Simulation summary

## uncharged 180° domain wall in an NbOI2-type monolayer of NbOCl2, started between two pairs of chains, two walls per 2 cells
DFT-PBEsol results
remark: not checked against measurements; the wall may be at a saddle, and functionals differ widely
wall line energy γ_DW (negative values indicate a preference for stripes): 0.33 meV/Å
maximum polar displacement between domain walls normalized to the single-domain value: 0.99